Q: What does r²SCAN+U give for the (010) surface plane of VP₂O₇ (Fdd2, orthorhombic) (outermost layer O, subsurface P)?
A: The displacement of surface oxygen atoms away from the middle of the slab is 0.01 Å.

Task: estimate the r²SCAN+rVV10 result for the (001) surface plane of tellurium (C2/m, monoclinic) (outermost layer a half-occupied layer of Te, subsurface Te and Te).
Answer: WF 4.69 eV
Experiment gives Te (hexagonal, P3121) a work function of 4.95 eV.

Q: What does r2SCAN meta-GGA give for the (010) surface plane of CaNiSi₂ (Cmcm, orthorhombic) (outermost layer a half-occupied layer of Ca, subsurface Ni and, on the other side, outermost layer a half-occupied layer of Ca, subsurface Si)?
A: The mean surface excess energy per unit area is 1.47 J/m² and the directionally averaged mean tensile surface stress f is 0.5 N/m.

Q: What does r2SCAN meta-GGA give for the (100) surface plane of TiFeSb (F-43m, cubic) (outermost layer Fe, subsurface TiSb and, on the other side, outermost layer TiSb, subsurface Fe)?
A: The mean surface excess energy per unit area is 1.60 J/m² and the directionally averaged mean tensile surface stress f is 1.5 N/m.

Q: What does r²SCAN with HSE06 band edges give for a Mo_As center in cristobalite-type boron arsenate?
A: The E_ZPL (hole capture, initial charge 0) is 3.90 eV, the Franck–Condon shift for hole capture at charge 0 is 1.11 eV, the average phonon energy for hole capture in charge state 0 is 113 meV, the lower limit on the Huang–Rhys factor for hole capture by a center of charge 0 is 9.8, the classical barrier for nonradiative hole capture in charge state 0 is 1.75 eV and the Eem (radiative h⁺ capture, initial charge 0) is 2.79 eV.

Task: estimate the r2SCAN meta-GGA result for a random mixed crystal of GaₓSc₁₋ₓTaO₄ (x = 0.9) (P2/c, monoclinic).
Answer: enthalpy of mixing 3.6 meV per atom, symmetric Margules parameter W 0.238 eV per shared site, calculated density 8.07 g/cm^3 and V/V_Vegard − 1 0.0 %

Q: What does HSE06 hybrid DFT give for the (110) surface plane of sodium yttrium oxide (C2/c, monoclinic) (outermost layer Na, subsurface O, from the bulk band edges)?
A: The EA is -0.55 eV.

Q: What does r²SCAN+rVV10 give for the (11-20) surface plane of HgGaSbTe (R3m, rhombohedral) (outermost layer HgGaSbTe, subsurface HgGaSbTe)?
A: The displacement of surface gallium atoms away from the middle of the slab is -0.62 Å, the displacement of surface tellurium atoms away from the middle of the slab is 0.36 Å, the displacement of surface mercury atoms away from the middle of the slab is -0.45 Å and the displacement of surface antimony atoms away from the middle of the slab is 0.18 Å.

Q: What does r²SCAN+rVV10 with HSE06 band edges give for a N_S center in ordered CdSe₀.₂S₀.₈ (R3m, rhombohedral) (Wyckoff site 3a, (x, y, z) = (0, 0, 0.25), atomic chemical potentials minimizing the defect formation energy) (remark: further charges may be stable)?
A: The formation energy (EF = Eg/2) is 2.90 eV.

Q: What does HSE06 hybrid DFT give for Li on Zn's site in ZnGa3ON3 (P1) (site 1a at 0.16 0.82 0.25) (remark: further charges may be stable)?
A: The acceptor ionization energy (0/-) is 0.63 eV and the transition level ε(0/-) measured down from the CBM is 1.98 eV.

Task: estimate the r2SCAN meta-GGA result for Ga in dilute solid solution in Y₈CoIn₃ (P6₃mc, hexagonal) (remark: it replaces In; with a chemical potential of -1.62 eV for the replaced atom).
Answer: ΔH_sol (elemental solute reference) -1.58 eV

Task: estimate the r²SCAN+U result for the (10-1) surface of Sr2FeUO6 (P21/c) (ending in O over O).
Answer: direction-averaged surface stress (tensile positive) 0.2 N/m

Task: estimate the HSE06 hybrid DFT result for the (001) surface of alpha-NiMoO4 (C2/m) (ending in 2 O over Ni, 2 O (out of 3 O) and 2 Mo, from the bulk band edges).
Answer: ionization potential (IP) 8.17 eV

Task: estimate the r2SCAN meta-GGA result for a V_Zr× center in ZrFe₆Ge₄ (R-3m, rhombohedral) (zirconium chemical potential at its upper limit).
Answer: formation energy before relaxation 2.81 eV and change in total magnetization 0.0 Bohr magnetons

Task: estimate the r²SCAN with HSE06 band edges result for a Li_Zn center in ZnBeGe₂N₄ (I-4, tetragonal) (remark: further charges may be stable).
Answer: number of unpaired electrons in the 0 charge state 1 and number of unpaired electrons in the -1 charge state 0.00

Q: What does r²SCAN+rVV10 with HSE06 band edges give for a V_Mg center in Cu₂MgSnTe₄ (I-4, tetragonal) (under the most favorable growth conditions for the defect) (remark: further charges may be stable)?
A: The ΔEf(q = +2) with the Fermi energy at the VBM is 1.83 eV, the ΔEf(q = -1) with the Fermi energy at the VBM is 1.41 eV and the ΔEf(q = -2) with the Fermi energy at the VBM is 1.63 eV.